{"formula": "adsorbate-free amorphous HfO₂", "case": "reaction MoO2Cl2 → MoO2Cl* + Cl* at a full inhibitor layer of aniline (bound by aniline → C6H6N* + H*; 1.7 per nm²), lateral cell area: 1.19 nm²", "xc": "HSE06-D3(BJ)//r2SCAN+rVV10", "remark": "not checked against measurements; in the adsorbed product the ligand only bridges to the surface; one patch of a glass that a learned potential made", "reaction energy from the separated reactants to the adsorbed products [eV]": -1.40}